Computed values

Cu diffusion along the coincidence-site-lattice interface between Rh(111) and O-terminated α-quartz SiO$_{2}$(0001), matched at 13:4 surface cells, rotated by 13.9°, SiO2 strained by -1.5% and -1.5% by PBEsol (remark: the same calculation in r2SCAN missed its lab check; an idealized interface) → activation energy for diffusion along [$\bar{1}$01] (including any defect formation energy) 1.73 eV, activation energy for diffusion along [1$\bar{2}$1] (including any defect formation energy) 1.73 eV, activation energy in the easiest direction minus the bulk value -2.05 eV, ΔQ + E$_{seg}$ for the direction of lowest activation energy, with ΔQ = Q$_{gb}$ − Q$_{bulk}$ -2.68 eV
3C-SiC [F-43m], Pt on Si's site, 3C polytype, charge 0, spin 1, about Cs symmetry, nucleus: Pt with 4 C at 2.04 to 2.05 Å, part of the defect and with the most spin by HSE06 (remark: transition-metal guests' couplings missed their lab check; the ground state is unsure; much of the isotropic part may be the PAW potential's error; the orbital term is left out, and may be large) → principal component of A(¹⁹⁵Pt) with the smallest absolute value -452 MHz, platinum-195 hyperfine interaction principal value of second-largest magnitude -455 MHz, largest-magnitude principal ¹⁹⁵Pt HFCC -707 MHz, ¹⁹⁵Pt isotropic hyperfine constant from core spin polarization -355 MHz
amorphous SiO2 with 4.1 Si-CH3 per nm², one impact of a neutral 25 eV Ar atom, incident along the normal, aimed at a point 0.1 Å from the highest Si atom, on a line that passes 1.28 Å from H 1.7 Å above the top and 1.40 Å from C 0.8 Å above the top, slab at 0 K by PBEsol on r2SCAN geometries (remark: not checked against measurements; one trajectory, not a mean; a learned potential made the glass; too near zero to tell its sign) → lasting change in total energy on going from the undisturbed target and free incident particle to the relaxed target plus any departed particles at rest 0.07 eV
outward diffusion of F at the stepped Rh(211) surface, 1.4 F atoms/nm², from its most stable site up to 2.15 Å deep to that on the surface by r2SCAN+rVV10 + harmonic transition-state theory on rescaled rev-vdW-DF2 geometries and vibrations (remark: not checked against measurements; the slab may have a lower magnetic state; a host atom moved far off its site; the saddle leads to a state with a displaced host atom; almost no barrier, so only a formal rate) → log10 k (k in s⁻¹) at 200 °C 12.6, log10 k (k in s⁻¹) at 300 °C 12.6, log10 k (k in s⁻¹) at 400 °C 12.7
indium gallium zinc oxide (InGaZnO$_{4}$) [P2/m, #10], W on the In site neighboring antisite Zn on the Ga sublattice (W$_\text{In}$–Zn$_\text{Ga}$), Ga and Zn ordered in rows, charge 0, spin 1, on the In site with 6 O at a mean 2.19 Å, about Cs symmetry, nucleus: O with 1 W at 2.03 Å, 1 Zn at 2.05 Å and 2 In at 2.19 to 2.24 Å, 2.03 Å from the atom with the most spin, mean of 2 alike by HSE06 (remark: sensitive to the k-mesh) → isotropic ¹⁷O HFCC -1.01 MHz, A$_{dip}$(¹⁷O) (A∥ = A$_{iso}$ + 2A_dip) -2.65 MHz, eQV_zz/h at the ¹⁷O nucleus 0.72 MHz, asymmetry parameter η 0.66, ∫(ρ↑ − ρ↓) dV over the atom's Voronoi cell 0.048 electrons, net p-electron spin within the atom's projector augmented-wave sphere 0.003 electrons
polar orthorhombic ZrO$_{2}$ (space group Pca2_1) with 6.25% of the cations replaced by V and 3.12% of the anions replaced by N, stress-free, one quasi-random Zr30V2O62N2 cell, lowest unconstrained path found for polarization reversal in 32 formula units by r2SCAN+rVV10 (remark: not checked against measurements) → transition-state energy for polarization switching, relative to the initial polar state 19.7 meV per formula unit
gallium mononitride (GaN), As on the N site neighboring F on the N site (As$_\text{N}$–F$_\text{N}$), charge +1, spin 1/2, about C1 symmetry, nucleus: F with 3 Ga at 1.99 to 2.29 Å, part of the defect, 2.54 Å from the atom with the most spin by r2SCAN on HSE06 geometries (remark: this charge is never the stable one; in a test radical the isotropic part was over 25% off the all-electron value) → ¹⁹F isotropic hfc constant 927 MHz, anisotropic hf coupling A$_{aniso}$ of ¹⁹F (A∥ = A$_{iso}$ + 2A_aniso) 102 MHz
amorphous Ga-Zn oxide (Ga:Zn = 1:2), Zn atom (with a share of the trapped electrons; neighbours O at 1.94 and 1.94 Å; nearest metal Ga at 2.47 Å; 1.29 Å from the defect) at an O vacancy (charge 0; the missing O was bonded to 1 Ga and 2 Zn; nearest metals Zn at 1.3 Å, Ga at 1.6 Å, Zn at 2.2 Å, Zn at 3.4 Å and Ga at 3.4 Å) by r2SCAN ΔSCF (remark: not checked against measurements; a learned potential made the glass) → Zn 2p XPS binding energy shift vs. the mean over Zn atoms in the defect-free film 0.04 eV
the reaction SiH3N(CH3)2* → SiH2N(CH3)2* + H* on Si-terminated C54-TiSi2(111) precovered with 8.8 Br per nm², 1.36 nm² cell by rev-vdW-DF2 (remark: the layer has a lower arrangement that the search missed; the surface itself rearranges; the search may have missed a lower arrangement of the layer; may include a further rebuilding of the surface; the layer is metastable) → d$_{TS}$(Si-H), breaking bond 2.34 Å, magnitude of the TS imaginary frequency with the slab atoms held fixed 781 cm-1, net charge on the adsorbate at the saddle point (Bader partitioning) -0.14 e, ZPE correction to the forward barrier -0.05 eV
the gas-phase protolysis Al(CH3)2(NH2) + NH3 → Al(CH3)(NH2)2 + CH4 by ωB97X-D3(BJ) → activation entropy at 298 K and 1 bar relative to the separated reactants on the singlet surface -137.4 J/(mol K), ZPE contribution to ΔH‡ relative to the separated reactants on the singlet surface -4.5 kJ mol⁻¹
hydroxylated ($\bar{1}$11) face of monoclinic-phase HfO$_{2}$ bearing 2.3 terminal and 2.3 bridging OH groups per square nanometer, surface O atom (bonded to 3 Hf, and to Si of the adsorbate; 1.0 Å below the adsorbate-free surface's top heavy atom) beside intact adsorbed SiH3Cl, coverage 0.76 per nm² by HSE06 ΔSCF on r2SCAN+rVV10 geometries (remark: its lab check passed, but had no case like this; partly dissociated, with a bond stretched by over 18%; at best metastable, as a reacted form is lower) → E$_{B}$(O 1s) (adsorbate-free surface E$_{vac}$ = 0, calibrated to one experimental line) 536.26 eV, O 1s CLS relative to the substrate component 1.07 eV
bixbyite diindium trioxide, Cd on the In site (Cd$_\text{In}$), charge 0, spin 1/2, on the In site with 6 O at a mean 2.19 Å, about C2 symmetry, nucleus: In with 6 O at 2.14 to 2.23 Å, 4.33 Å from the atom with the most spin, mean of 2 alike by DD-PBE0 on HSE06 geometries (remark: the isotropic part lacks core polarization) → ¹¹⁵In isotropic hyperfine constant -31.6 MHz, anisotropic ¹¹⁵In hyperfine interaction constant b (A∥ = a + 2b) -0.61 MHz
phosphorus interstitial in the subsurface region of Mo$_{3}$Si(110) (Si-terminated), 1.5 P atoms/nm², most stable site up to 2.15 Å deep by BEEF-vdW on rescaled rev-vdW-DF2 geometries (remark: the same calculation in rev-vdW-DF2 missed its lab check on pure metals; a host atom moved far off its site; metastable, as a structure with a displaced host atom lies lower) → absorption energy of P relative to PH$_{3}$(g) − 3/2 H$_{2}$(g) (negative = exothermic) 1.66 eV, relative energy vs. surface P 2.88 eV
Al vacancy near the interface of SiO$_{2}$ deposited on the polar faces of Al$_{0.25}$Ga$_{0.75}$N, 5.8 Å into the Al0.25Ga0.75N from interface 1, the metal face, (0001), of Al0.25Ga0.75N against SiO2, at a site bonded to 4 N by TASK (remark: one site in one model; the defect moves or rebonds away from this site; not converged with the cell's size; an unsure charge correction; the same calculation in HSE06 missed its lab check) → (+3/0) charge transition level above the VBM of Al$_{0.25}$Ga$_{0.75}$N 0.49 eV
antimony-doped AlN, hexagonal BN-like polymorph with planarity enforced, 4.17% cation-site doping, stress-free, one quasi-random Al46Sb2N48 cell by r2SCAN+rVV10 (remark: not checked against measurements) → energy relative to the wurtzite phase 274.1 meV per formula unit
HfZrO4 [Pc], Al on Zr's site next to interstitial H, polar orthorhombic phase, Hf and Zr in alternate (001) planes, charge -1, spin 1/2, about C1 symmetry, nucleus: Al with 6 O at 1.88 to 2.04 Å, part of the defect, 3.91 Å from the atom with the most spin by HSE06 (remark: this charge is never the stable one; the isotropic part lacks core polarization) → ²⁷Al principal hyperfine constant A$_{ii}$ (smallest in magnitude) 0.64 MHz, ²⁷Al principal hyperfine constant A$_{ii}$ (middle in magnitude) 0.95 MHz, largest-magnitude principal value of the ²⁷Al hyperfine tensor 1.73 MHz
Ga$_{2}$O$_{3}$ with an amorphous structure, Ga atom (with a share of the trapped electrons; neighbours O at 1.88, 1.97, 2.08 and 2.08 Å; nearest metal Ga at 2.54 Å; 1.65 Å from the defect) at an O vacancy (charge 0; the missing O was bonded to 3 Ga; nearest metals Ga at 1.4 Å, Ga at 1.7 Å, Ga at 2.3 Å, Ga at 3.0 Å and Ga at 3.6 Å) by r2SCAN (remark: not checked against measurements; a learned potential made the glass; with the core hole its sign may differ) → ΔE$_{B}$(Ga 1s, initial state) with respect to the pristine-film Ga average -0.12 eV, ΔE$_{B}$(Ga 1s, initial state) with respect to the same site in the defect-free cell 0.16 eV
unfunctionalized NiAl(110), ordered monolayer of the thiol C6H5F9S (R-SH → RS* + ½ H2, R = 1H,1H,2H,2H-perfluorohexyl), 2.47 molecules per nm², 2 per cell by BEEF-vdW on rev-vdW-DF2 geometries (remark: not checked against measurements) → energy change per molecule on reaction of the gas with the uncoated surface (negative if energy is released) -1.26 eV, substrate work function before coating 4.88 eV
single F atom inserted into amorphous Hf$_{41}$Si$_{11}$N$_{48}$, in one cell, at the highest saddle of the easiest endless path, with nearby atoms Si 1.79, Hf 2.09, N 2.66 Å away, without zero-point energy by r2SCAN (remark: not checked against measurements; for H in metallic glasses such barriers are mostly above the measured ones; a learned potential made the glass) → activation energy for permeation per atom relative to F$_{2}$ gas -2.41 eV, energy barrier to diffusion E$_{diff}$ 3.64 eV
Ru(0001) with no preadsorbed species, band of the symmetric Ru-Ti stretch of Ti bonded to two Cl and four Ru (mixed with the symmetric Ti-Cl stretch of Cl bonded to Ru and Ti; one mode per cell) at the reacting site after the step TiCl3* → TiCl2* + Cl* (earlier: TiCl4 dissociates at its bond to Cl), 1.0 nm² cell by rev-vdW-DF2 (remark: the product may have lower forms) → mean bond distance of the stretching bonds 2.441 Å
reaction Al(N(CH$_{3}$)$_{2}$)Cl* → Al(N(CH$_{3}$)$_{2}$)* + Cl* on Al-terminated D023-ZrAl$_{3}$(110) by optB88-vdW//rev-vdW-DF2 (remark: the same calculation in rev-vdW-DF2 missed its lab check) → activation barrier relative to the adsorbed reactant 0.60 eV
clean (100)-oriented MgO surface, surface Mg atom (bonded to 5 O; 2.2 Å below the adsorbate-free surface's top heavy atom) beside the adsorbed product of the step Si2Cl6 → SiCl3* + SiCl3* (SiCl3 = trichlorosilyl), coverage 0.71 per nm² by r2SCAN on r2SCAN+rVV10 geometries (remark: the product may have lower forms) → Bader charge on Mg in the ground state 1.66 e, Bader charge on core-ionised Mg, counting the hole's positive charge 2.26 e
2H-tungsten(IV) sulfide [P6$_{3}$/mmc, #194], C on the S site neighboring C on the S site (C$_\text{S}$–C$_\text{S}$), 2H polytype, at the measured lattice, charge 0, D3h symmetry, local vibrational mode: the 5th highest of 5, mostly of atoms other than the defect's C and C, in a phonon gap by r2SCAN (remark: its lab check passed, but had no case like this) → ¹²C→¹³C isotope shift of the harmonic frequency with both defect C atoms substituted -0.3 cm-1
N on O's site near the interface of amorphous HfO2 on amorphous In3GaZn2O8, 2.6 Å into the amorphous In3GaZn2O8 from interface 1, at a site bonded to 3 In + 1 Zn by HSE06 (remark: one site in one model; its depth differs with its charge) → net spin moment of the cell at charge +5 0.00 μ_B, shortest interatomic distance from the N atom to a bonded neighbour, O, charge state +5 1.211 Å, q$_{IAO}$(N), charge state +5 0.35 e